DFT results

Formula	Symmetry	Theory	Remark	Result	measured
Zn$_{12}$SiGe$_{5}$O$_{24}$	P1	PBEsol	-	mean clamped-ion dielectric constant 3.568; zero-frequency electronic refractive index (directional average) 1.889	-
Fr$_{2}$GeP$_{2}$	Ibam	EV93	-	mean clamped-ion dielectric constant 5.363; zero-frequency electronic refractive index (directional average) 2.316	-
Sb$_{2}$Ga$_{2}$O$_{4}$SeS	I4mm	GAM	-	mean clamped-ion dielectric constant 7.673; zero-frequency electronic refractive index (directional average) 2.770	-
Sc3Ga5N8	I-4m2	PBEsol	-	mean clamped-ion dielectric constant 6.520; lowest photon energy hν with α ≥ 10 μm⁻¹ 3.503 eV; reflectance (589 nm) 22.47 %; refractive index at 589 nm 2.802; absorption index k at 589 nm 0.000; refractive index at 193 nm 1.962	-
Bi3SbSe4Cl4	Cm	r²SCAN+D3(BJ)	-	mean clamped-ion dielectric constant 6.605; zero-frequency electronic refractive index (directional average) 2.570	-
Sn$_{2}$ZrTiO$_{6}$	I4mm	PBEsol	-	mean clamped-ion dielectric constant 6.896; zero-frequency electronic refractive index (directional average) 2.626	-
TaSbO5	Pmc21	PBEsol	doubtful: a reported test of magnetic order or of stability may not show what is said of it	mean clamped-ion dielectric constant 4.679	-
Sc$_{2}$TaNbO$_{8}$	P2	PBEsol	-	mean clamped-ion dielectric constant 5.314; zero-frequency electronic refractive index (directional average) 2.305	-
rhombohedral zinc germanate	-	r2SCAN	-	mean clamped-ion dielectric constant 3.295; zero-frequency electronic refractive index (directional average) 1.815; extraordinary minus ordinary refractive index 0.035	refractive index = 1.769 (hexagonal, at 589 nm, in the basal plane)
RbAg$_{2}$AuSe$_{2}$	C2/m	PBEsol	-	mean clamped-ion dielectric constant 6.172; zero-frequency electronic refractive index (directional average) 2.484	-
Na2ZnSnS4	I-42m	PBEsol	-	mean clamped-ion dielectric constant 4.704; zero-frequency electronic refractive index (directional average) 2.169	-
AgAlSeS	I2$_{1}$2$_{1}$2$_{1}$	GAM	-	mean clamped-ion dielectric constant 5.572; zero-frequency electronic refractive index (directional average) 2.360	-
Mg$_{3}$CdZn$_{4}$O$_{8}$	C2	r²SCAN+D3(BJ)-ATM	-	mean clamped-ion dielectric constant 3.593; zero-frequency electronic refractive index (directional average) 1.895	-
Ag2AlGaSTe3	P1	PBEsol	doubtful	mean clamped-ion dielectric constant 9.929; zero-frequency electronic refractive index (directional average) 3.151	-
ScInGaAlO$_{6}$	R3	PBEsol	-	mean clamped-ion dielectric constant 4.552; zero-frequency electronic refractive index (directional average) 2.134; extraordinary minus ordinary refractive index -0.140	-
MgAg$_{2}$SiTe$_{4}$	I$\bar{4}$2m	PBEsol	doubtful	mean clamped-ion dielectric constant 10.23; zero-frequency electronic refractive index (directional average) 3.198	-
Tl$_{2}$O$_{6}$BrCl	R3m	r2SCAN	-	mean clamped-ion dielectric constant 3.406; zero-frequency electronic refractive index (directional average) 1.845; extraordinary minus ordinary refractive index -0.157	-
Fr$_{2}$TlTaO$_{4}$	Imm2	PBEsol	-	mean clamped-ion dielectric constant 3.669; zero-frequency electronic refractive index (directional average) 1.915	-
RbGaBr6	P1	PBEsol	-	mean clamped-ion dielectric constant 3.167; zero-frequency electronic refractive index (directional average) 1.780	-
KCuH$_{2}$	I$\bar{4}$2d	PBEsol	-	mean clamped-ion dielectric constant 5.450; zero-frequency electronic refractive index (directional average) 2.334; extraordinary minus ordinary refractive index 0.013	-
Rb$_{2}$Li$_{2}$PbO$_{4}$	C2/m	LDA	-	mean clamped-ion dielectric constant 3.992; zero-frequency electronic refractive index (directional average) 1.998	-
Na$_{2}$CdBr$_{3}$Cl	Amm2	PBEsol	-	mean clamped-ion dielectric constant 3.106; zero-frequency electronic refractive index (directional average) 1.762	-
Ca$_{3}$Y$_{3}$AsP$_{2}$S$_{3}$	Cm	PBEsol	doubtful	mean clamped-ion dielectric constant 10.02; zero-frequency electronic refractive index (directional average) 3.165	-
Ba2NH	P-3m1	PBEsol	-	mean clamped-ion dielectric constant 7.832; zero-frequency electronic refractive index (directional average) 2.799	-
Pb$_{2}$CdSe$_{2}$Te	P$\bar{3}$m1	PBEsol	doubtful	mean clamped-ion dielectric constant 21.46; zero-frequency electronic refractive index (directional average) 4.633	-
Y3In3SeS5	Cm	PBEsol	doubtful	mean clamped-ion dielectric constant 9.762; zero-frequency electronic refractive index (directional average) 3.124	-
CaZrNbVO$_{8}$	I$\bar{4}$m2	PBEsol	-	mean clamped-ion dielectric constant 4.541; zero-frequency electronic refractive index (directional average) 2.131; extraordinary minus ordinary refractive index 0.205	-
Cs$_{5}$KH$_{4}$F$_{2}$	C2/m	PBEsol	-	mean clamped-ion dielectric constant 2.920; zero-frequency electronic refractive index (directional average) 1.709	-
Li$_{2}$ScSbS$_{4}$	P2/m	PBEsol	-	mean clamped-ion dielectric constant 9.190; zero-frequency electronic refractive index (directional average) 3.031	-
Ca$_{3}$PBr$_{3}$	Pm$\bar{3}$m	PBEsol	-	mean clamped-ion dielectric constant 5.224; zero-frequency electronic refractive index (directional average) 2.285; extraordinary minus ordinary refractive index 0.000	-
Cs$_{2}$InBr$_{4}$Cl	I4mm	PBEsol	-	mean clamped-ion dielectric constant 3.004; zero-frequency electronic refractive index (directional average) 1.733	-
La$_{2}$AlGaO$_{6}$	P2$_{1}$/c	PBEsol	-	mean clamped-ion dielectric constant 4.890; zero-frequency electronic refractive index (directional average) 2.211	-